First-principles data

* Cu₈Ir(BC₂N₂)(BC₄N₄)₇(CN)N (space group P1): r²SCAN D_calc 2.11 g cm⁻³, signed distance to the hull of all other phases (positive above) 540 meV per atom, cohesive energy 5.70 eV/atom
* ZnTi₃N₂ (space group P6₃/mmc): r²SCAN D_calc 5.53 g cm⁻³, signed distance to the hull of all other phases (positive above) 43 meV per atom, cohesive energy 5.59 eV/atom, total density of states (TDOS) at E_F 0.38 per eV per atom
* Ca3Rh2P2 (space group Pbcm): r²SCAN D_calc 4.65 g cm⁻³, signed distance to the hull of all other phases (positive above) -14 meV per atom, cohesive energy 4.51 eV/atom, total density of states (TDOS) at E_F 0.22 per eV per atom
* Li₄MgSi (space group P3̄m1): r²SCAN D_calc 1.34 g cm⁻³, signed distance to the hull of all other phases (positive above) 41 meV per atom, cohesive energy 2.30 eV/atom, total density of states (TDOS) at E_F 0.12 per eV per atom
* Nb₁₅PtC₈ (space group Cm): r²SCAN D_calc 8.34 g cm⁻³, signed distance to the hull of all other phases (positive above) 106 meV per atom, cohesive energy 7.31 eV/atom, total density of states (TDOS) at E_F 0.35 per eV per atom
* BaAg₅ (space group P6/mmm): PBEsol D_calc 8.64 g cm⁻³, signed distance to the hull of all other phases (positive above) -21 meV per atom, total density of states (TDOS) at E_F 0.56 per eV per atom
* CrCoP (space group Pnma): r²SCAN D_calc 6.84 g cm⁻³, signed distance to the hull of all other phases (positive above) -125 meV per atom, cohesive energy 4.42 eV/atom, total density of states (TDOS) at E_F 0.49 per eV per atom
* Zr2TcFe3 (space group P63/mmc): r²SCAN D_calc 8.07 g cm⁻³, signed distance to the hull of all other phases (positive above) 23 meV per atom, cohesive energy 5.49 eV/atom, total density of states (TDOS) at E_F 0.36 per eV per atom